We ran r2SCAN+rVV10 on AgHfCl6 in C2/m, No. 12 and found that its hole mass (at 10° from [10−1]) is 3.7 m_e, its hole mass (along b) is 4.7 m_e and its hole mass (at 14° from [101]) is 11 m_e. When Zr(H2PO4)(PO4)·2H2O in P21 is calculated with r2SCAN+rVV10, the hole mass (along b) is 2.7 m_e and the hole mass (along a) is 14 m_e. When alpha-BiBr in C2/m is calculated with r2SCAN+rVV10, the hole mass (at 2° from a) is 0.32 m_e, the hole mass (along b) is 0.75 m_e and the hole mass (at 2° from the normal to the ab plane) is 2.6 m_e. When RbPrHgTe3 in Cmcm, No. 63 is calculated with r2SCAN+rVV10, the hole mass (along a) is 0.19 m_e, the hole mass (along b) is 1.4 m_e and the hole mass (along c) is 1.5 m_e.